{"compound": "gaseous Hf(CH2tBu)Cl3", "system": "name: trichloro(neopentyl)hafnium", "method": "ωB97M-V without VV10//ωB97X-D3(BJ)", "remark": "not checked against measurements", "mean static electronic polarizability ⟨α⟩ [Å3]": 21.2}
{"compound": "gas-phase ion-pair formation e⁻ + Si(OMe)3(OtBu) → Si(OMe)3⁺ + OtBu⁻ + e⁻", "method": "ωB97M-V//ωB97X-D3(BJ)", "remark": "not checked against measurements", "thermodynamic threshold (T = 0 K) [eV]": 9.67}
{"compound": "extra Mg atom in hydrogenated amorphous silicon carbide (SiC:H) with 42% H", "system": "charge 0, mean over cells", "method": "DD-PBE0 on r2SCAN geometries", "remark": "not checked against measurements; the glass is a bond-switching model", "Em for migration 10 Å away from the lowest-energy site [eV]": 2.50}
{"compound": "tetragonal Hf0.5Zr0.5O2 (P42/nmc) whose cation sites are 3.12% Gd and 3.12% Sc and whose O sites are 1.56% vacant for charge compensation", "system": "stress-free, one quasi-random Hf15Zr15GdScO63 cell", "method": "r2SCAN", "remark": "the same calculation in r2SCAN+rVV10 missed its lab check; the tetragonal cell is distorted, and is tetragonal only on average; functionals disagree widely", "mean static k value at fixed strain": 36.2, "lowest principal static dielectric constant at constant strain": 19.8, "intermediate principal static dielectric constant at constant strain": 38.2, "largest principal low-frequency dielectric constant, clamped (fixed strain)": 50.7}
{"compound": "O dangling bond with two Hf back bonds close to the interface of amorphous HfO2 on monolayer WS2", "system": "1.2 Å into the amorphous HfO2 from interface 1", "method": "r2SCAN+rVV10", "remark": "one site in one model; one charge is only metastable; the same calculation in HSE06 missed its lab check", "(0/-1) charge transition level above the VBM of monolayer WS2 [eV]": -0.22}
{"compound": "zinc-blende Ge0.5Si0.5", "space_group": "F-43m, #216", "system": "Mg incorporated on the Si sublattice, ordered model, charge -2, no free-carrier scattering, 1e20 defects/cm³", "method": "HSE06 (partly with r2SCAN force constants) + T-matrix and Boltzmann transport", "remark": "the same calculation in r2SCAN missed its lab check on dopants that give free carriers; the change in the bonds probably reaches beyond the atoms calculated; the real, disordered material conducts heat much less well", "mean defect-induced phonon scattering rate at 0.5 THz [ns⁻¹]": 0.028, "mean defect-induced phonon scattering rate at 1 THz [ns⁻¹]": 0.51, "mean defect-induced phonon scattering rate at 1.5 THz [ns⁻¹]": 3.5, "mean defect-induced phonon scattering rate at 2 THz [ns⁻¹]": 32, "mean defect-induced phonon scattering rate at 3 THz [ns⁻¹]": 130, "mean defect-induced phonon scattering rate at 4 THz [ns⁻¹]": 74}
{"compound": "interstitial O in amorphous InGaZnO4 (cooled at 270 K/ps)", "system": "at a site where it rests at charge 0 as a peroxide ion, with O bonded to Zn at 2.00 Å, In at 2.07 Å, Ga at 2.30 Å, and O bonded to Ga at 1.95 Å, In at 2.31 Å, In at 2.56 Å", "method": "HSE06 (relaxed in HSE06)", "remark": "a learned potential made the glass; not checked against measurements, and a related check on crystals missed; one site in one model; includes a lasting rearrangement of the glass", "correlation energy U [eV]": -0.58}
{"compound": "near-interface N vacancy in Si2N2O/Si(001)", "system": "1.4 Å into the amorphous Si2N2O from interface 1, total charge +1, reaction: among the atoms of the N vacancy + H2, a step that breaks N-Si, Si-Si and H-H and forms Si-H and Si-H", "method": "HSE06 + transition-state theory with a kT/h prefactor", "remark": "one path at one site in one model; a more direct path may be much lower; not checked against measurements", "log10(k_forward [s⁻¹]), ZPE included, at 125 °C": 0.2, "log10(k_forward [s⁻¹]), ZPE included, at 400 °C": 5.6, "log10 of the backward rate constant in s⁻¹, including ZPE correction, at 125 °C": -0.9, "log10 of the backward rate constant in s⁻¹, including ZPE correction, at 400 °C": 5.0}
{"compound": "isolated neutral Y–Os diatomic system", "system": "lowest electronic state found, spin-unrestricted", "method": "scalar-relativistic r2SCAN", "number of unpaired electrons (nα − nβ) at r = 0.4 Å": 3, "number of unpaired electrons (nα − nβ) at r = 0.45 Å": 1, "number of unpaired electrons (nα − nβ) at r = 0.5 Å": 1, "number of unpaired electrons (nα − nβ) at r = 0.6 Å": 1, "number of unpaired electrons (nα − nβ) at r = 0.7 Å": 1, "number of unpaired electrons (nα − nβ) at r = 0.8 Å": 1}
{"compound": "CCH2OH adsorbed on the Co(0001) surface", "method": "optB88-vdW//rev-vdW-DF2", "remark": "the same calculation in rev-vdW-DF2 missed its lab check", "formation energy relative to CH4(g), H2O(g) and H2(g) [eV]": 2.23}
{"compound": "amorphous In-Ga-Zn oxide (In:Ga:Zn = 1:3:6)", "system": "Ga atom (bonded to 4 O; 3.07 Å from the defect) at an O vacancy (charge +2; the missing O was bonded to 1 In, 2 Ga and 1 Zn; nearest metals Zn at 2.3 Å, In at 2.6 Å, Ga at 2.8 Å, Ga at 2.9 Å and Ga at 3.1 Å)", "method": "r2SCAN", "remark": "not checked against measurements; a learned potential made the glass; without the cell's charged background, about 0.2 eV higher per unit of positive charge; with the core hole its sign may differ", "initial-state Ga 1s binding energy relative to the average for gallium in the defect-free film [eV]": 0.03, "initial-state Ga 1s core-level binding energy shift relative to the same atom in the defect-free structure [eV]": -0.17}
{"compound": "reaction Mo(C6H6)2* → Mo(cyclo[CCHCHCHCHCH])(C6H6)* + H* on Mo(110) precovered with 11.4 O per nm²", "system": "1.75 nm² cell", "method": "rev-vdW-DF2", "remark": "this method missed its lab check on clean surfaces' barriers; the layer rearranges into a higher form than its reference, and a lower one may exist; the layer has a lower arrangement that the search missed; the barrier may be too high, as the path starts above the reactants' lowest state", "reverse Ea relative to isolated adsorbed products [eV]": 2.69}
{"compound": "Rh(OH)2(H2O)4⁺ (aq)", "system": "octahedral, singlet", "method": "ωB97M-V/SMD//B3LYP-D4 with 12 explicit outer waters", "average total IAO charge on the outer-sphere water molecules [e]": 0.26}
{"compound": "wurtzite Al0.75Sc0.25N co-doped with Mg (2.08% of cation sites) and Si (2.08% of cation sites)", "system": "stress-free, one quasi-random Al34Sc12SiMgN48 cell, single domain", "method": "r2SCAN", "remark": "not checked against measurements", "piezoelectric tensor component e33 [C/m²]": 2.10, "piezoelectric tensor component e31 [C/m²]": -0.67, "piezoelectric tensor component e15 [C/m²]": -0.27, "e31,f [C/m²]": -1.71}
{"compound": "Si-terminated TiSi(210) (lattice constants b < c < a) with adsorbed SiCl3I", "method": "detailed balance with unit sticking on r2SCAN+rVV10//rev-vdW-DF2", "remark": "the same calculation in rev-vdW-DF2 missed its lab check on binding energies", "log10(kd/s⁻¹) for desorption at 200 °C": 8.4, "log10(kd/s⁻¹) for desorption at 300 °C": 9.8, "log10(kd/s⁻¹) for desorption at 400 °C": 10.7}
{"compound": "Ta(CH3CH(CH2)CH3)Cl4 adsorbed on Al3Ta(110) terminated by a layer of Al atoms", "method": "rev-vdW-DF2", "shortest adsorbate-surface Ta-Ta bond length [angstrom]": 3.02, "shortest interfacial Ta–Al bond, adsorbate Ta to surface Al [angstrom]": 3.11, "shortest interfacial Cl–Al bond, adsorbate Cl to surface Al [angstrom]": 2.32, "Ta–C bond length in the adsorbate [angstrom]": 2.31, "d_max(C-C) within the adsorbate [angstrom]": 1.54, "longest Ta-Cl bond length in the adsorbate [angstrom]": 2.52}
{"compound": "β-Si3N4(0001) with 6.0 F and 6.0 NH per nm²", "system": "Al atom (in C4H10AlO; bonded to O and C, and to 2 F of the surface) of reacted AlMe2(OiPr) (split into C4H10AlFO (with F from the slab, on F) and CH3 (on Si)), coverage 0.67 per nm²", "method": "r2SCAN+rVV10", "remark": "other products may be lower", "length of the Al–O bond [angstrom]": 1.72, "length of the Al–C bond [angstrom]": 1.94, "distance from Al to the nearest surface F atom [angstrom]": 1.68, "length of the longest bond from aluminum to surface fluorine [angstrom]": 1.89, "height z (z = 0 at the top heavy atom of the adsorbate-free surface) [angstrom]": 1.8}
{"compound": "Au3Cd", "space_group": "Pm-3m, #221", "system": "(111) top surface, current in that plane and perpendicular to [10-1], single crystal with fully diffuse surfaces", "method": "r2SCAN + a Boltzmann size-effect model", "remark": "not checked against measurements; its bulk resistivity comes from a calculation that missed its lab check", "thin-film resistivity at 295 K and 5 nm thickness [μΩ-cm]": 14.1, "thin-film resistivity at 295 K and 10 nm thickness [μΩ-cm]": 10.3, "thin-film resistivity at 295 K and 20 nm thickness [μΩ-cm]": 8.25}
{"compound": "clean Ru(0001)", "system": "(cyclopentadienyl)trimethoxohafnium adsorbed on a full inhibitor layer of aniline (bound by aniline → C6H6N* + ½ H2; 1.9 per nm²), 1.57 nm² cell", "method": "rev-vdW-DF2//r2SCAN+rVV10", "remark": "not checked against measurements", "ΔE_ads for the molecularly adsorbed state (negative = stable) [eV]": -0.80}
{"compound": "bare (10-10) face of AlN", "system": "surface Al atom (bonded to 3 N, and to C of the adsorbate; 0.1 Å above the adsorbate-free surface's top heavy atom) beside reacted CF2 (split into CF (on Al and N) and F (on Al)), coverage 1.08 per nm²", "method": "PBEsol ΔSCF on r2SCAN+rVV10 geometries", "remark": "its lab check passed, but had no case like this; other products may be lower", "ΔBE(Al 2p3/2) vs. the substrate peak [eV]": 0.83}
{"compound": "dissociative electron ionisation of an isolated PO(OH)2 molecule giving neutral P(OH)2, O⁺ and 2 outgoing electrons", "method": "CCSD(T)//ωB97X-D3(BJ)", "remark": "not checked against measurements", "thermodynamic threshold (T = 0 K) [eV]": 18.89}
{"compound": "CaPd2P2", "space_group": "I4/mmm", "system": "(110) top surface, current along [1-11], single crystal with fully diffuse surfaces", "method": "r2SCAN + a Boltzmann size-effect model", "remark": "not checked against measurements; its bulk resistivity comes from a calculation that missed its lab check", "thin-film resistivity at 295 K and 5 nm thickness [μΩ-cm]": 27.1, "thin-film resistivity at 295 K and 10 nm thickness [μΩ-cm]": 21.8, "thin-film resistivity at 295 K and 20 nm thickness [μΩ-cm]": 19.1}
{"compound": "Ge (germanium)", "system": "P–H complex (P_Ge–H_i), at the measured lattice, charge 0, atom: Ge with 1 P at 2.38 Å and 3 Ge at 2.45 to 2.47 Å, 2.4 Å from the defect", "method": "r2SCAN", "ground-state q_Bader(Ge) [e]": 0.17, "defect-induced change in the Bader charge on germanium [e]": 0.17}
{"compound": "substitutional F at the O site in a-InGaZnO with In:Ga:Zn = 3:2:1", "system": "at an O site originally bonded to Ga at 1.98 Å, Ga at 2.11 Å, In at 2.12 Å, In at 2.19 Å", "method": "HSE06", "remark": "a learned potential made the glass; not checked against measurements; one site in one model; in a larger cell the conduction band may take its electrons", "transition level ε(-1/+1) measured down from the CBM [eV]": -0.96}
{"compound": "(11-21) twin boundary in WC-type WC", "method": "r2SCAN", "remark": "not checked against measurements", "GBE [J m⁻²]": 2.801, "excess volume per unit area [angstrom]": 0.16}
{"compound": "amorphous HfO2 with 6.7 OH per 100 Å² of surface", "system": "reaction Ru(tmm)(CO)3 → Ru(tmm)(CO)2* + CO (Ru(tmm)(CO)3 = tricarbonyl(trimethylenemethane)ruthenium) at a full inhibitor layer of butylphosphonic acid (bound by BuPO3H2 + OH* → PC4H10O3* + H2O; 3.3 per nm²), 1.19 nm² cell", "method": "ωB97M-V//r2SCAN+rVV10", "remark": "not checked against measurements; a higher saddle may lie on the way; an unconfirmed saddle; one patch of a glass that a learned potential made", "apparent activation energy relative to the separated reactants [eV]": 2.41, "ΔE‡ (from the adsorbed state) [eV]": 3.05, "ΔETS = ETS(with inhibitor) − ETS(without inhibitor), best site on each surface [eV]": 1.70}
{"compound": "bare (100) face of TiN", "system": "surface Ti atom (bonded to 5 N, and to N of the adsorbate; 0.2 Å below the adsorbate-free surface's top heavy atom) beside reacted trisilylamine (rearranged), coverage 0.86 per nm²", "method": "PBEsol ΔSCF on r2SCAN+rVV10 geometries", "remark": "its lab check passed, but had no case like this; other products may be lower", "ΔBE(Ti 2p3/2) vs. the substrate peak [eV]": -0.14}
{"compound": "near-interface Si dangling bond with three O neighbours in SiO2/Si(001) (model 2)", "system": "2.6 Å into the amorphous SiO2 from interface 1, total charge 0, reaction: Si-H + HF → Si-F + H2", "method": "HISS", "remark": "one path at one site in one model; not checked against measurements", "forward activation energy [eV]": 1.71, "reverse barrier [eV]": 2.90, "reaction energy [eV]": -1.19}
{"compound": "YAl3N4", "space_group": "Cm", "system": "Cu on Y's site, an ordered alloy", "method": "r2SCAN", "Bader charge of the Cu atom in charge state +4 [e]": 0.62, "Bader charge of the Cu atom in charge state 0 [e]": 0.95, "Bader charge of the Cu atom in charge state -1 [e]": 0.83, "Bader charge of the Cu atom in charge state -2 [e]": 0.52}
{"compound": "initially bare Si(111), with adatoms and rest atoms (2×2), after adsorbing 11.7 H per nm²", "system": "reaction H(g) → H(surface), 1.53 nm² cell", "method": "HSE06//r2SCAN+rVV10", "remark": "r2SCAN+rVV10 missed its lab check on metals; a rebuilt layer, which a real surface needn't reach", "average reaction energy from zero to this coverage [eV]": -3.01}
{"compound": "α-tellurium dioxide", "system": "Ga incorporated on the Te sublattice, with the pure elements as reservoirs", "method": "rev-vdW-DF2 with HSE06 band edges", "remark": "not checked against measurements", "midgap formation energy [eV]": -1.25, "energetically most favorable charge state, Fermi level halfway between VBM and CBM [e]": -1}
{"compound": "amorphous multicomponent oxide with In, Ga and Zn cations in a mole ratio of 3:1:2", "system": "In atom (bonded to 6 O; 3.56 Å from the defect) at an O vacancy holding one H (charge +1; as H on metal; the missing O was bonded to 2 In, 1 Ga and 1 Zn; nearest metals Zn at 2.0 Å, In at 2.1 Å, Ga at 2.3 Å, In at 2.5 Å and Zn at 3.2 Å)", "method": "r2SCAN", "remark": "not checked against measurements; a learned potential made the glass; without the cell's charged background, about 0.2 eV higher per unit of positive charge; with the core hole its sign may differ", "initial-state In 1s binding energy relative to the average for indium in the defect-free film [eV]": 0.11, "initial-state In 1s core-level binding energy shift relative to the same atom in the defect-free structure [eV]": -0.01}